According to r2SCAN, ordered Mo0.25W0.75 (P4/mmm) has a resistivity times mean free path, ρλ (in the basal plane) of 8.905 10⁻¹⁶ Ω m² and a resistivity times mean free path, ρλ (along c) of 8.761 10⁻¹⁶ Ω m².
At the PBEsol level, LaZnAl2Si (I4mm) shows a resistivity times mean free path, ρλ (in the basal plane) of 14.73 10⁻¹⁶ Ω m², a resistivity times mean free path, ρλ (along c) of 9.557 10⁻¹⁶ Ω m², a Poisson's ratio (Hill average) of 0.286, a longitudinal speed of sound in a polycrystal of 5.365 km/s, a transverse speed of sound in a polycrystal of 2.935 km/s and an elastic Debye temperature of 365.5 K.
According to PBEsol, IrAu3 (I4/mmm) (same cell size and shape as IrPt3) has a resistivity times mean free path, ρλ (in the basal plane) of 7.902 10⁻¹⁶ Ω m² and a resistivity times mean free path, ρλ (along c) of 10.26 10⁻¹⁶ Ω m².
At the PBEsol level, La2PtGa (P4/mmm) shows a resistivity times mean free path, ρλ (in the basal plane) of 16.08 10⁻¹⁶ Ω m², a resistivity times mean free path, ρλ (along c) of 15.16 10⁻¹⁶ Ω m², a Poisson's ratio (Hill average) of 0.369, a longitudinal speed of sound in a polycrystal of 3.317 km/s, a transverse speed of sound in a polycrystal of 1.510 km/s and an elastic Debye temperature of 174.2 K.